Calculated properties

| Crystal | Case | Theory | Remark | Zirconium 3d5/2 core-electron binding energy shift (ΔCEBE) from the same level in the substrate [eV] | Initial-state component of the Zr 3d5/2 binding energy shift with respect to the substrate line [eV] | Zr 3d5/2 final-state shift vs. the substrate line [eV] |
|---|---|---|---|---|---|---|
| hydroxylated monoclinic ZrO2(-111) surface (4.5 bridging OH/nm²) | surface Zr atom (bonded to 6 O, and to O of the adsorbate; 1.3 Å below the adsorbate-free surface's top heavy atom) beside reacted H2O2 (split into HO2 (on Zr) and H (on O)), surface coverage 0.75 nm⁻² | r²SCAN ΔSCF on r²SCAN+rVV10 geometries | its lab check passed, but had no case like this; other products may be lower; less sure for a transition metal in a compound | 0.44 | 0.37 | 0.07 |